Simulation summary

Compound	Case	Theory	Remark	Relative energy with respect to AbC AbC stacking [meV per unit cell]	Interlayer distance between facing atomic planes [Å]
parallel bilayer of PtSe2 with its upper layer shifted 5/12 of the cell's long diagonal from AbC CaB stacking	sites lettered from the bottom, anions in capitals, AbC AbC is at 1/3	r²SCAN+rVV10	not checked against measurements	18.51	3.025